When ordered Sn0.25Si0.5Ge0.25 (Imm2, No. 44) is calculated with HSE06, the computed Eg is 0.48 eV.

We ran PBEsol on Ru4Si3Zr (P4/mmm, No. 123) (at the lattice parameters of ZrRu4Al3) and found that its phonon contribution to the basal-plane electrical resistivity at room temperature is 52.28 micro-ohm cm, its ρph(300 K) along c is 211.3 micro-ohm cm, its λ is 0.453 and its electron mean free path at room temperature is 9.543 nm.

We ran optB88-vdW on ordered Cs0.5K0.5HS (Pm, No. 6) (under biaxial strain of +2% in the (100) plane) and found that its volume is 27.3 A^3/atom.

We ran MACE-MPA-0 (machine-learned potential) on CaCo2GeP (I4mm, No. 107) and found that its shear modulus (VRH average) is 62.64 GPa, its polycrystalline Young's modulus (Hill) is 156.5 GPa, its C11 is 188.8 GPa, its C12 is 61.20 GPa, its C13 is 73.99 GPa and its C33 is 144.4 GPa.

When KNa2POS3 (Cm) is calculated with SevenNet-l3i5 (machine-learned potential), the minimum optical phonon frequency ω_min at the Γ point (imaginary modes negative) is 69.85 1/cm.

When AgAlPd2 (P4/mmm, No. 123) is calculated with r2SCAN, the formation energy per atom is -0.63 eV per atom.

We ran r2SCAN+SOC on Cu2HfRb2S4 (C222, No. 21) (under uniaxial strain of +3% in the [001] direction) and found that its computed smallest direct gap is 2.605 eV.

When LaPdSi (P63/mmc) is calculated with PET-MAD-S 1.6 (machine-learned potential), the C44 is 28.07 GPa, the Poisson's ratio νH in the Hill approximation is 0.358, the polycrystalline longitudinal sound velocity is 4.136 km s⁻¹, the polycrystalline transverse sound velocity is 1.942 km s⁻¹ and the Debye temperature (elastic) is 231.1 K.

When BCTi2 (P-3m1, No. 164) is calculated with WC, the DOS near EF (about ±0.4 eV) is 0.378 states/eV per atom.

When Mo2N (dimolybdenum nitride) (R-3m, No. 166) (at 4 GPa) is calculated with HSE06 (remark: without LO-TO splitting), the ω_max(Γ) is 677 1/cm.

We ran r2SCAN+rVV10 on CdZn4Se4Te (Imm2) and found that its average electron effective mass is 0.11 m_e.

We ran HSE06 on AlIn2N3 (P3m1, No. 156) (under uniaxial strain of -1% in the [0001] direction) and found that its computed Eg is 1.43 eV.